Calculated properties

We ran DD-PBE0 on HSE06 geometries on Cl on O's site next to interstitial H in monoclinic ZrO2 in P21/c (charge +1, spin 1/2, on the O site with 3 Zr at a mean 2.09 Å, about C1 symmetry, nucleus: Zr with 7 O at 2.05 to 2.29 Å, 3.17 Å from the atom with the most spin) (remark: not checked against measurements; this charge is never the stable one) and found that its e²qQ/h (⁹¹Zr) is -9.72 MHz.